First-principles data

Calculations on a neutral N-site vacancy (V_N) in Ti4ON3 (Pm-3m) (N-rich limit) with r²SCAN yield an unrelaxed defect formation energy of 3.11 eV and a total moment difference (final − initial) of 0.0 μB.

Calculations on the (100) face of Ba3Sn2P4 (P21/c) (Ba (out of BaSn) termination above a half layer of P, a half layer of P, Sn, 2 Ba, Sn (out of BaSn) and P) with r2SCAN+rVV10 (remark: The ionisation energy lies outside the usual range, so it may be wrong) yield an outward relaxation of surface Ba atoms relative to the slab center of -0.50 Å.

With r²SCAN, we obtain for the (10-10) face of BaZn2F6 (P-31m) (a half layer of BaF2 termination above Zn, from the bulk band edges) an ionization energy of 7.64 eV.

With r2SCAN with HSE06 band edges, we obtain for La substituting for Sr (La_Sr) in brownmillerite Sr2ScGaO5 (in the growth limit that most favours this defect) a charge-state +1 formation energy (E_F at the VB maximum) of -2.74 eV and a charge-state -1 formation energy (E_F at the VB maximum) of 4.86 eV.

Calculations on the (100) face of CaMn2Bi2 (P21/m) (Ca termination above 2 Bi) with r²SCAN yield a surface formation energy of 0.70 J/m².

Calculations on the (100) face of La2C2Cl (C2/c) (Cl termination above La) with r²SCAN yield an E_vac − E_F of 5.12 eV.

With r2SCAN+rVV10 with HSE06 band edges, we obtain for N on S's site in AgBiP2S6 (P-1) (site 2i at 0.32 0.3 0.03) (remark: further charges may be stable) a number of unpaired electrons in the 0 charge state of 1 and a number of unpaired electrons in the -1 charge state of 0.00.

Calculations on a randomly substituted solid solution of Al0.75V0.25B2 (P6/mmm) with r²SCAN yield a volume of 8.2 Å3/atom.

Calculations on the (100) face of Sr2CaAg2 (P4/mbm) (a half layer of Ca termination above Ag) with r²SCAN yield a surface formation energy of 0.57 J/m².

With r²SCAN, we obtain for a neutral B-site vacancy (V_B) in Co5B2P (I4/mcm) (B-rich limit) an energy of formation of 0.82 eV.

Calculations on a randomly substituted solid solution of InN0.022Sb0.978 (F-43m) with HSE06 yield a bandgap calculated with spin–orbit coupling (SOC) of 0.00 eV, a theoretical band gap bowing parameter of 10.46 eV and a SOC-corrected bandgap bowing parameter of 10.13 eV.

With r2SCAN with HSE06 band edges, we obtain for Fe substituting for Zn (Fe_Zn) in ZnAu2F8 (P21/c) (in the growth limit that most favours this defect) a charge-state +1 formation energy (E_F at the VB maximum) of -1.32 eV, a charge-state 0 formation energy (E_F at the VB maximum) of 0.94 eV, a charge-state -1 formation energy (E_F at the VB maximum) of 5.01 eV and a charge-state -2 formation energy (E_F at the VB maximum) of 9.52 eV.

With r²SCAN, we obtain for the (110) face of ordered Ba1.5Ca0.5Si (Ibam) (a half layer of Ba termination above Ba) a depth of empty surface states below the conduction band minimum of 0.11 eV and a direction-averaged surface stress (tensile positive) of 0.4 N/m.

With r2SCAN+rVV10 with HSE06 band edges, we obtain for a Cl-site vacancy (V_Cl) in LiNbCl6 (R-3) (remark: further charges may be stable; The perfect crystal gains by a distortion that a defect or a carrier set off in another calculation, so it is probably unstable at 0 K, and these numbers are for the undistorted form) a (0/+1) thermodynamic transition level above the valence band edge of 2.31 eV and a (0/+1) thermodynamic transition level below the conduction band edge of 0.82 eV.

With r2SCAN+rVV10, we obtain for ordered Cd0.5Zn0.5Se (Pmn21) an E above hull of 17 meV/atom, a cohesive energy per atom of 2.86 eV per atom and a ρ_calc of 5.52 g/cm³.

With r²SCAN, we obtain for the (001) face of CuP2 (P21/c) (CuP termination above P) a direction-averaged surface stress (tensile positive) of 1.1 N/m.

With r²SCAN, we obtain for BaLa4Cu4FeO13 (P4/m) a volume of 12.6 Å3/atom.

Calculations on Sn substituting for Te (Sn_Te) in γ-TeO2 (in the growth limit that most favours this defect) with r2SCAN with HSE06 band edges (remark: further charges may be stable) yield a defect formation enthalpy with the Fermi energy at midgap of 2.56 eV.

With r2SCAN with HSE06 band edges, we obtain for Ge substituting for As (Ge_As) in Ga2Al2As2O9 (Pbam) (in the growth limit that most favours this defect) a defect formation enthalpy with the Fermi energy at midgap of 1.33 eV.

Calculations on the (100) face of CuAuSe4 (P21/m) (Cu termination above Se) with r²SCAN yield a surface formation energy of 0.40 J/m².

With r2SCAN+rVV10 with HSE06 band edges, we obtain for interstitial H in Sc2TeS2 (Immm) (in the growth that favours it most) a defect formation enthalpy with the Fermi energy at midgap of 1.21 eV.

With r2SCAN+U, we obtain for the (010) face of Y5Co2O12 (P1) (2 Y termination above 4 O) a magnetic moment within the atomic spheres of the uppermost Co atoms of 0.87 μB.

Calculations on Al migration by the vacancy mechanism in GaAlO3 (R32) (charge: 3, path: the easiest) with r2SCAN on a learned potential's paths yield an E_m (hops between the migrating species' own sites only) of 1.53 eV.

With r²SCAN, we obtain for hole self-trapping in ZnGaAlO4 (Imma) a trapping energy E_trap of 0.31 eV, a level position above the VBM of 1.28 eV, a lattice distortion energy of 0.97 eV and a migration barrier of 0.08 eV.